{"compound": "YRu2GeP", "space_group": "I4mm", "system": "substitutional copper impurity at the ruthenium site (Cu_Ru), substituted fraction x = 1/10", "method": "PBEsol", "ΔE_sub [eV]": 1.31}
{"compound": "In5S7", "space_group": "C2/m", "system": "substitutional tellurium impurity at the sulfur site (Te_S) (site 3 of 4), substituted fraction x = 1/21", "method": "r2SCAN", "ΔE_sub [eV]": 0.86}
{"compound": "CdHg2ZnTe4", "space_group": "P-42m", "system": "substitutional magnesium impurity at the zinc site (Mg_Zn), substituted fraction x = 1/4", "method": "vdW-DF2", "remark": "doubtful: it includes the strain energy of another functional's geometry", "ΔE_sub [eV]": -1.12}
{"compound": "orthorhombic AgCNS", "space_group": "Pnnm", "system": "Se substituting for Ag, 1 in 8", "method": "optB88-vdW", "remark": "doubtful: it includes the strain energy of another functional's geometry", "ΔE_sub [eV]": 1.46}
{"compound": "In4AlN2As3", "space_group": "Cm", "system": "substitutional tin impurity at the indium site (Sn_In) (next to 4 As), substituted fraction x = 1/12", "method": "r2SCAN+SOC", "remark": "doubtful: it includes the strain energy of another functional's geometry", "ΔE_sub [eV]": 0.40}
{"compound": "Nb6VAl", "space_group": "Pm-3", "system": "substitutional hafnium impurity at the vanadium site (Hf_V), substituted fraction x = 1/4", "method": "r2SCAN-L", "ΔE_sub [eV]": 0.22}
{"compound": "LaRhIn2", "space_group": "Cmcm", "system": "substitutional cobalt impurity at the rhodium site (Co_Rh), substituted fraction x = 1/8", "method": "HSE06", "ΔE_sub [eV]": 2.33}
{"compound": "MgCd3Hg2Te6", "space_group": "C2", "system": "substitutional indium impurity at the mercury site (In_Hg) (site 2 of 2), substituted fraction x = 1/6", "method": "r2SCAN", "remark": "doubtful", "ΔE_sub [eV]": 0.16}
{"compound": "SrFe2P4", "space_group": "I4/mmm", "system": "substitutional sulfur impurity at the phosphorus site (S_P), substituted fraction x = 1/16", "method": "HSE06", "ΔE_sub [eV]": 0.33}
{"compound": "V2AlC MAX phase", "space_group": "P63/mmc", "system": "Mg substituting for V, 1 in 16", "method": "r2SCAN", "ΔE_sub [eV]": 2.01}
{"compound": "V6IrAl", "space_group": "Pm-3", "system": "substitutional silver impurity at the iridium site (Ag_Ir), substituted fraction x = 1/4", "method": "LDA", "remark": "doubtful: it includes the strain energy of another functional's geometry", "ΔE_sub [eV]": 3.15}
{"compound": "Cd4Hg3S6Se", "space_group": "P1", "system": "substitutional phosphorus impurity at the sulfur site (P_S) (site 6 of 6), substituted fraction x = 1/12", "method": "HSE06", "remark": "doubtful: it includes the strain energy of another functional's geometry", "ΔE_sub [eV]": 2.25}
{"compound": "β-molybdenum digermanide", "system": "substitutional arsenic impurity at the germanium site (As_Ge), substituted fraction x = 1/18", "method": "r2SCAN+SOC", "remark": "doubtful: it includes the strain energy of another functional's geometry", "ΔE_sub [eV]": 0.17}
{"compound": "Ca3Zn2As4", "space_group": "C2/m", "system": "In substituting for Zn, 1 in 8", "method": "PBEsol", "ΔE_sub [eV]": 0.41}
{"compound": "SnBi4S7", "space_group": "P-3m1", "system": "substitutional arsenic impurity at the sulfur site (As_S) (site 2 of 4), substituted fraction x = 1/21", "method": "optB86b-vdW", "remark": "doubtful: it includes the strain energy of another functional's geometry", "ΔE_sub [eV]": 1.48}
{"compound": "KNa2Cu3P2", "space_group": "R-3m", "system": "substitutional palladium impurity at the copper site (Pd_Cu), substituted fraction x = 1/12", "method": "optPBE-vdW", "ΔE_sub [eV]": -0.05}